Calculated properties

Mn3Pb2O8 in No. 166, orbitals: Mn O Pb; r²SCAN+U+rVV10; share of Pb p at the top of a free layer's filled states: 0.00 %; share of Mn s at the bottom of a free layer's empty states: 0.00 %; share of Mn d at the bottom of a free layer's empty states: 51 %; share of O s at the bottom of a free layer's empty states: 5 %; share of O p at the bottom of a free layer's empty states: 32 %; share of Pb s at the bottom of a free layer's empty states: 0.00 %